Calculated properties

crystal  system  theory  remark  energy relative to AbbA BcA stacking [meV per unit cell]  interlayer spacing between the facing atomic planes [Å]  electrostatic potential step (vacuum above minus below) [mV]
bilayer of PtSSe (S-Pt-Se from the bottom) on GaS midway between AbbA BcA and AbbA CaB stacking  sites labeled bottom to top, uppercase for anions and lowercase for cations, strained to the same lattice parameter  r²SCAN+rVV10  not checked against measurements  19.18  3.168  586.4